| Compound | Symmetry | Case | Functional | Remark | Bulk modulus B_0 [GPa] | measured |
|---|---|---|---|---|---|---|
| WRuIr₂O₈ (tungsten ruthenium iridium oxide) | No. 65 | - | PET-OMat-S (machine-learned potential) | - | 252 | - |
| Pt-Ag-Cu compound PtAgCu₂ | No. 166 | - | PET-OMAD-S (machine-learned potential) | - | 163 | - |
| SnPbSi₆ (tin lead silicide) | No. 160 | - | LDA | - | 73 | - |
| ScAlN2 | P4/mmm | - | GGA-PBEsol | - | 227 | - |
| Cu₂InGaO₄ (copper indium gallium oxide) | No. 164 | - | GGA-PBEsol | - | 148 | - |
| Zn₃MoN₄ (zinc molybdenum nitride) | No. 4 | - | PET-OMAD-S (machine-learned potential) | - | 122 | - |
| SrMgPt₆O₈ (strontium magnesium platinum oxide) | No. 200 | - | MACE-MPA-0 (machine-learned potential) | - | 177 | - |
| TaTiW2 | P2/m | - | SevenNet-0 (machine-learned potential) | - | 215 | - |
| Ga₆NAs₅ | No. 156 | - | MACE-MPA-0+D3(BJ) (machine-learned potential) | - | 76 | - |
| PtGeNi₂Si₄ | No. 10 | - | SevenNet-l3i5 (machine-learned potential) | - | 141 | - |
| TiMoN (titanium molybdenum nitride) | No. 119 | - | PET-OMAD-S (machine-learned potential) | - | 220 | - |
| PdCoSi₂ (palladium cobalt silicide) | No. 26 | - | PET-OMat-S (machine-learned potential) | - | 166 | - |
| SrPbSe2 | R-3m | on the lattice of CaPbSe2 | MACE-MPA-0 (machine-learned potential) | - | 61 | - |
| L12 Pt₃Pb | No. 221 | - | GGA-PBE | - | 173 | - |
| In5P2As2Sb | Imm2 | - | PET-MAD-S 1.6 (machine-learned potential) | - | 56 | - |
| elpasolite Cs₂LiLaI₆ | - | - | GGA-PBEsol | - | 15 | - |
| wurtzite indium(III) nitride | - | - | PBEsol+D3(BJ) | - | 130 | bulk modulus 125.5 GPa (wurtzite, X-ray diffraction) |
| Al | Fm-3m | - | GGA-PBE | - | 79 | bulk modulus 76 GPa (polycrystal, average value) |
| Fe | Fm-3m | - | PET-OMat-S (machine-learned potential) | - | 108 | Fe (α, bcc, Im-3m): bulk modulus 173 GPa (single crystal, 298 K, derived from measured single-crystal elastic constants) |
| Os₂GaP (osmium gallium phosphide) | No. 4 | - | MACE-MPA-0 (machine-learned potential) | - | 184 | - |
| TaNbN₂ (tantalum niobium nitride) | No. 187 | - | GGA-PBE | - | 332 | - |
| CrMnB8 | C2/m | - | MACE-MPA-0 (machine-learned potential) | - | 300 | - |
| Sr2HfNbO6 | P4/m | - | MACE-MPA-0 (machine-learned potential) | - | 151 | - |
| Ga₂Al₂NP₃ | No. 6 | - | GGA-PBE | - | 87 | - |
| CdZn₂Te₃ (cadmium zinc telluride) | No. 156 | - | SevenNet-l3i5 (machine-learned potential) | - | 40 | - |
| CdZnSe₂ (cadmium zinc selenide) | No. 156 | - | MACE-MPA-0 (machine-learned potential) | - | 47 | - |
| Mg₄Se₃Te | No. 156 | - | SevenNet-0 (machine-learned potential) | - | 41 | - |
| alpha-Zr | P63/mmc | - | GGA-PBEsol | - | 99 | bulk modulus 89.8 GPa |
| La₂FeAlO₆ (lanthanum iron aluminum oxide) | No. 148 | - | MACE-MPA-0 (machine-learned potential) | - | 164 | - |
| ScInN2 | P2/m | - | PET-MAD-S 1.6 (machine-learned potential) | - | 193 | - |
| TaNb₄C₅ (tantalum niobium carbide) | No. 38 | - | PET-OMat-S (machine-learned potential) | - | 266 | - |
| TiMo₂NbO₈ (titanium molybdenum niobium oxide) | No. 47 | - | PET-OMat-S (machine-learned potential) | doubtful: it relaxed to a cell whose proportions differ from the given one's by over 8% | 202 | - |